Calculated properties

At the rev-vdW-DF2 level, the dissociation of SiH3Cl* into SiH2Cl* and H* on the Si-terminated C54 TiSi2(111) surface precovered with 10.3 Cl atoms/nm² (simulation cell of 1.36 nm² in the surface plane) (remark: this method missed its lab check on clean surfaces' barriers; the surface itself rearranges; the layer rearranges into a lower form than its reference; the layer has a lower arrangement that the search missed; counts from the reactant's rearranged layer; the top may be too high, as its layer is in a higher form than the reactant's; may include a further rebuilding of the surface) shows an activation energy from the adsorbed reactant of 1.34 eV.
At the r2SCAN+rVV10 level, wurtzite AlN containing 16.7 at.% yttrium relative to total cations ((0001) film, in-plane biaxial strain +2%, a single quasi-random Al40Y8N48 configuration) (remark: not checked against measurements) shows a c-axis longitudinal acoustic velocity with piezoelectric stiffening of 9.09 km s⁻¹.